Computed values

Formula & System & Functional & Remark & Isotropic N-14 hyperfine coupling of the atom with the most spin (charge state +3) [MHz] \\
\hline
V_O + N near the interface of a-Al2O3 on a-InGaZnO4 & 2.0 Å deep in a-Al2O3, measured from interface 2 & HSE06 & one site in one model; its depth differs with its charge; this method missed its lab check & 34.1 \\